First-principles data

1. cubic C [Fd$\bar{3}$m], substitutional platinum impurity, net spin 0 μB at charge +2 and 1 μB at charge +1: HISS (remark: such values missed their lab check) vertical transition energy for radiative electron capture, initial charge state +2 4.34 eV, vertical photoionization energy for electron emission from charge state +1 4.94 eV, vertical emission energy for radiative hole capture at charge state +1 1.08 eV, vertical valence-band-to-defect transition energy, initial charge +2 1.68 eV
2. 4H-SiC, complex formed by silicon-site aluminum and the carbon vacancy, on the hexagonal site of C and the quasi-cubic site of Si, net spin 1 μB at charge 0 and 0 μB at charge -1: HISS (remark: the spin is unsure; such values missed their lab check) vertical transition energy for radiative electron capture, initial charge state 0 0.31 eV, vertical photoionization energy for electron emission from charge state -1 1.50 eV, vertical emission energy for radiative hole capture at charge state -1 2.18 eV, vertical valence-band-to-defect transition energy, initial charge 0 3.37 eV
3. monoclinic HfO$_{2}$, complex formed by hafnium-site titanium and hydrogen at an interstitial site, net spin 1 μB at charge -2 and 2 μB at charge -3: DD-r2SCAN (remark: the pair isn't bound at some charges; the host also self-traps holes; such values missed their lab check) vertical emission energy for radiative hole capture at charge state -3 4.81 eV
4. 2H-WSe$_{2}$ [P6$_{3}$/mmc], selenium vacancy, net spin 0 μB at charge 0 and 1 μB at charge -1: DD-r2SCAN (remark: such values missed their lab check) vertical transition energy for radiative electron capture, initial charge state 0 0.20 eV, vertical photoionization energy for electron emission from charge state -1 0.43 eV, vertical emission energy for radiative hole capture at charge state -1 1.02 eV, vertical valence-band-to-defect transition energy, initial charge 0 1.24 eV
5. rhombohedral AlLaO$_{3}$ [R$\bar{3}$c], aluminum-site copper, net spin 1 μB at charge +1 and 2 μB at charge 0: DD-r2SCAN (remark: such values missed their lab check) vertical transition energy for radiative electron capture, initial charge state +1 4.97 eV, vertical valence-band-to-defect transition energy, initial charge +1 1.28 eV
6. cubic Y$_{2}$O$_{3}$, yttrium-site aluminum, on the Y site with 6 O neighbours at a mean 2.28 Å, net spin 0 μB at charge 0 and 1 μB at charge -1: DD-r2SCAN (remark: the host also self-traps holes; such values missed their lab check) vertical emission energy for radiative hole capture at charge state -1 4.68 eV
7. α-Al2O3 [R-3c], C on Al's site next to a vacancy of O, net spin 2 μB at charge -1 and 1 μB at charge -2: HSE06 (remark: the same atoms are lower as another defect; it has rearranged away from the named sites; such energies were too low in their lab check) vertical transition energy for radiative electron capture, initial charge state -1 1.71 eV, vertical photoionization energy for electron emission from charge state -2 5.26 eV, vertical emission energy for radiative hole capture at charge state -2 2.85 eV, vertical valence-band-to-defect transition energy, initial charge -1 6.41 eV
8. wurtzite AlN [P6$_{3}$mc], complex formed by aluminum-site scandium and hydrogen at an interstitial site, net spin 1 μB at charge 0 and 0 μB at charge -1: r2SCAN (remark: one charge is never the lowest (negative U); such energies were too low in their lab check) vertical transition energy for radiative electron capture, initial charge state 0 2.17 eV, vertical photoionization energy for electron emission from charge state -1 4.22 eV, vertical emission energy for radiative hole capture at charge state -1 0.68 eV, vertical valence-band-to-defect transition energy, initial charge 0 2.74 eV
9. zincblende InP, phosphorus antisite on the indium site, net spin 0 μB at charge +2 and 1 μB at charge +1: HISS (remark: such values missed their lab check) vertical transition energy for radiative electron capture, initial charge state +2 0.19 eV, vertical photoionization energy for electron emission from charge state +1 1.32 eV, vertical emission energy for radiative hole capture at charge state +1 0.41 eV, vertical valence-band-to-defect transition energy, initial charge +2 1.54 eV
10. cubic BN, boron self-interstitial, net spin 0 μB at charge +1 and 1 μB at charge 0, in a metastable form at charge +1: r2SCAN (remark: such energies were too low in their lab check) vertical transition energy for radiative electron capture, initial charge state +1 0.51 eV, vertical photoionization energy for electron emission from charge state 0 3.70 eV, vertical emission energy for radiative hole capture at charge state 0 1.29 eV, vertical valence-band-to-defect transition energy, initial charge +1 4.48 eV
11. diamond cubic Si, complex formed by a substitutional germanium impurity and a substitutional sulfur impurity, net spin 0 μB at charge +2 and 1 μB at charge +1: r2SCAN (remark: such energies were too low in their lab check) vertical transition energy for radiative electron capture, initial charge state +2 0.51 eV, vertical photoionization energy for electron emission from charge state +1 0.66 eV, vertical emission energy for radiative hole capture at charge state +1 0.11 eV, vertical valence-band-to-defect transition energy, initial charge +2 0.26 eV
12. monoclinic Ga$_{2}$O$_{3}$, gallium-site osmium, on the Ga site with 6 O neighbours at a mean 2.00 Å, net spin 2 μB at charge +1 and 1 μB at charge 0: HISS (remark: the host also self-traps holes; such values missed their lab check) vertical emission energy for radiative hole capture at charge state 0 3.05 eV, vertical valence-band-to-defect transition energy, initial charge +1 4.83 eV
13. α-quartz SiO2 [P3221], Al on Si's site next to Zr on Si's site, net spin 2 μB at charge +1 and 1 μB at charge 0, in a metastable form at charge +1: HSE06 (remark: the same atoms are lower as another defect; such energies were too low in their lab check) vertical transition energy for radiative electron capture, initial charge state +1 6.42 eV, vertical valence-band-to-defect transition energy, initial charge +1 1.40 eV
14. bixbyite In$_{2}$O$_{3}$, indium-site cobalt, on the In site with 6 O neighbours at a mean 2.18 Å, net spin 4 μB at charge 0 and 3 μB at charge -1: DD-r2SCAN (remark: such values missed their lab check) vertical transition energy for radiative electron capture, initial charge state 0 0.12 eV, vertical photoionization energy for electron emission from charge state -1 1.99 eV
15. monoclinic ZrO$_{2}$, oxygen-site arsenic, on the O site with 3 Zr neighbours at a mean 2.09 Å, net spin 1 μB at charge 0 and 0 μB at charge -1: HISS (remark: it has rearranged away from the named sites; one charge is never the lowest (negative U); the host also self-traps holes; such values missed their lab check) vertical emission energy for radiative hole capture at charge state -1 3.04 eV, vertical valence-band-to-defect transition energy, initial charge 0 4.95 eV
16. zincblende GaAs [F$\bar{4}$3m], gallium-site tantalum, net spin 0 μB at charge +2 and 1 μB at charge +1: HSE06 (remark: such energies were too low in their lab check) vertical transition energy for radiative electron capture, initial charge state +2 1.09 eV, vertical photoionization energy for electron emission from charge state +1 1.32 eV, vertical valence-band-to-defect transition energy, initial charge +2 0.26 eV
17. wurtzite GaN [P63mc], Si on Ga's site next to a vacancy of Ga, net spin 1 μB at charge +1 and 2 μB at charge 0: DD-r2SCAN (remark: the spin is unsure; may be a broken-symmetry spin state; such values missed their lab check) vertical transition energy for radiative electron capture, initial charge state +1 1.87 eV, vertical photoionization energy for electron emission from charge state 0 3.08 eV, vertical emission energy for radiative hole capture at charge state 0 0.61 eV, vertical valence-band-to-defect transition energy, initial charge +1 1.82 eV
18. beta-Si$_{3}$N$_{4}$, complex formed by silicon-site hafnium and the nitrogen vacancy, on the N site with 3 Si neighbours at a mean 1.73 Å, net spin 1 μB at charge +2 and 0 μB at charge +1: HISS (remark: one charge is never the lowest (negative U); such values missed their lab check) vertical transition energy for radiative electron capture, initial charge state +2 4.23 eV, vertical valence-band-to-defect transition energy, initial charge +2 2.40 eV
19. B4 ZnO, complex formed by the zinc vacancy and hydrogen at an interstitial site, net spin 1 μB at charge 0 and 0 μB at charge -1: r2SCAN (remark: depends on the cell's size; such energies were too low in their lab check) vertical transition energy for radiative electron capture, initial charge state 0 0.80 eV, vertical valence-band-to-defect transition energy, initial charge 0 0.46 eV
20. anatase TiO$_{2}$ [I4$_{1}$/amd], titanium-site cobalt, net spin 2 μB at charge +1 and 1 μB at charge 0: HSE06 (remark: the same atoms are lower as another defect; such energies were too low in their lab check) vertical transition energy for radiative electron capture, initial charge state +1 1.68 eV
21. A-type La$_{2}$O$_{3}$, lanthanum-site scandium, net spin 1 μB at charge +1 and 0 μB at charge 0: DD-r2SCAN (remark: the host also self-traps holes; such values missed their lab check) vertical emission energy for radiative hole capture at charge state 0 0.08 eV, vertical valence-band-to-defect transition energy, initial charge +1 2.24 eV
22. diamond-cubic Ge [Fd$\bar{3}$m], complex formed by a substitutional aluminum impurity and a substitutional aluminum impurity, net spin 1 μB at charge -1 and 0 μB at charge -2: DD-r2SCAN (remark: the pair isn't bound at some charges; such values missed their lab check) vertical transition energy for radiative electron capture, initial charge state -1 0.25 eV, vertical valence-band-to-defect transition energy, initial charge -1 0.45 eV
23. ordered Hf$_{0.5}$Zr$_{0.5}$O$_{2}$ [Pc], complex formed by the oxygen vacancy and hydrogen at an interstitial site, on the O site with 1 Hf + 2 Zr neighbours at a mean 2.11 Å, net spin 0 μB at charge +1 and 1 μB at charge 0: HSE06 (remark: one charge is never the lowest (negative U); the host also self-traps holes; such energies were too low in their lab check) vertical emission energy for radiative hole capture at charge state 0 4.06 eV
24. tetragonal SrTiO3 [I4/mcm], Cr on Ti's site, net spin 1 μB at charge +1 and 2 μB at charge 0: HISS (remark: depends on the cell's size; may include a distortion of the host itself; such values missed their lab check) vertical transition energy for radiative electron capture, initial charge state +1 1.80 eV, vertical valence-band-to-defect transition energy, initial charge +1 2.26 eV